- amorphous InGaO_x (In/Ga = 3/1), O atom (neighbours In at 2.14 Å (which has 4 O), In at 2.21 Å (6 O), In at 2.27 Å (5 O), In at 2.27 Å (6 O); 2.16 Å from the defect) at an O vacancy (charge +2; the missing O was bonded to 3 In and 1 Ga; nearest metals In at 2.1 Å, In at 2.2 Å, In at 2.6 Å, Ga at 2.6 Å and In at 3.6 Å): r2SCAN ΔSCF (remark: not checked against measurements; a learned potential made the glass; without the cell's charged background, about 0.2 eV higher per unit of positive charge) core-level O 1s binding-energy shift (relative to its element's mean in the defect-free film) 0.57 eV
- MgZnO2 in space group Pmc2₁ doped to 2.6×10²¹ cm⁻³ with Ce on the Zn sublattice (12.5% of sites), long-range-ordered alloy, regularly spaced neutral dopants, constrained to the pristine r2SCAN cell, no SO coupling: DFT (r2SCAN) (remark: not checked against measurements; dopant states pin the Fermi level, so the carrier count is an estimate) shift on doping of the lowest level into which the valence band edge splits (majority spin) -0.478 eV, spectral weight of the lowest level into which the valence band edge splits (majority spin) 8 %, shift on doping of the second-lowest level into which the valence band edge splits (majority spin) -0.097 eV, spectral weight of the second-lowest level into which the valence band edge splits (majority spin) 77 %
- AlN(0001) with 0.75 F per top-layer Al atom, surface Al atom (bonded to F and 3 N; 1.7 Å below the adsorbate-free surface's top heavy atom; one of 2 alike) beside intact adsorbed SiCl4, 1.00 nm⁻² coverage: HSE06 ΔSCF on r2SCAN+rVV10 geometries (remark: its lab check passed, but had no case like this; the slab has an unscreened polarization field; the slab's own field lowers the top's lines by roughly 0.55 eV against the substrate's; at best metastable, as a reacted form is lower; a bond of the surface opens) core-level Al 2p3/2 binding-energy shift (relative to the substrate's own line) -0.48 eV
- trinickel silicide [Pm-3m, No. 221], interstitial Cl (Cl_i), other low-energy Cl position, neighbors Ni ×6 and Si ×2, 1.24 Å to the nearest regular Ni lattice site, off-site host Ni: DFT (r2SCAN) shortest Cl-Ni distance 1.99 Å, shortest Cl-Si distance 2.40 Å
- vanadium mononitride [P-6m2, No. 187], Cr diffusion by exchange with a vacancy, occupying the V lattice site, associated with a missing V atom: RPBE on r2SCAN geometries (remark: not checked against measurements) solute-vacancy binding energy (positive if they attract) 0.04 eV
- the aqueous cleavage of the Ge-O bond of Ge(GeH3)(OH)2-OGeH3 (a cluster model of germanium's native oxide) by HCl, 3 further explicit waters, etchant at 1 mol/L, its parts already together, associative path: LC-ωPBE-D3(BJ)/SMD//B3LYP-D4 (remark: this method missed its lab check) Gibbs energy barrier at 25 °C (largest rise from the reactants or any minimum reached first) 20.4 kJ/mol, log10 of the Eyring rate per bond in s⁻¹ (25 °C, 1 mol/L of preassociated etchant) 9.2
- the gas-phase reaction Zr(N(CH3)2)4 + C6H5OH → Zr(OC6H5)(N(CH3)2)3 + HN(CH3)2, second reactant: a molecular model of a phenolic hydroxyl; surface modeled: an oxidised carbon mask, or a resist: ωB97X-D3(BJ) reaction entropy at 298 K and 1 bar -4.7 J/(mol K), zero-point contribution to the reaction enthalpy 3.9 kJ/mol
- TaN(100) (cubic, clean, distorted), Cl atom (bonded to B, and to Ta of the surface; one of 2 alike) of intact adsorbed BCl3, 0.65 nm⁻² coverage: r2SCAN+rVV10 (remark: the thin slab distorts; the surface is metastable, as it has a lower form; a bond of the surface opens) bond length Cl-B 1.96 Å, bond length Cl-Ta (to the surface) 2.60 Å, height above the adsorbate-free surface's top heavy atom 2.0 Å
- the reaction Al(CH3CH(CH2)CH3)3* → Al(CH3CH(CH2)CH3)2* + CH3CH(CH2)CH3* on Al/Sc-terminated Al3Sc(111) precovered with 2.5 (Cp) per nm², 2.03 nm² cell: rev-vdW-DF2 (remark: the surface itself rearranges) Al-C distance in the transition state (breaking bond) 2.78 Å, magnitude of the transition state's imaginary frequency (rigid slab) 48 cm-1, net Bader charge on the adsorbate in the transition state -0.81 e, zero-point correction to the forward barrier 0.02 eV
- 3C-gallium(III) phosphide, complex of a Si-on-Ga substitution and interstitial H (Si_Ga–H_i), charge 0, C3v symmetry, local vibrational mode: the highest of 4, mainly a stretch of Si-H: PBEsol at r2SCAN's lattice harmonic wavenumber (64-site cell, one k-point) 1718 cm-1
- rutile TiO2 with 2 Sc_Ti and 1 V_O per 8-f.u. cell, most stable configuration found, (110)-oriented film coherently strained on MoO2, Cm symmetry, ideal rutile axes with a ≤ b: r2SCAN+rVV10 (remark: not checked against measurements; for one orientation of the dopants; the film keeps a shear from its dopants' order; undoped rutile TiO2 comes out much too soft; includes local shifts around the defects) ionic polarization from formal charges 4.0 μC/cm²
- Mg at the (10-13)[1-210] symmetric tilt grain boundary in hcp Ru, substitutional solute on the Ru site, 4.5 atoms nm⁻²: DFT (r2SCAN) shortest Mg-Mg distance 2.70 Å, shortest Mg-Ru distance 2.78 Å, Bader charge of the Mg solute 1.57 e, expansion normal to the boundary, relative to the clean one 0.11 Å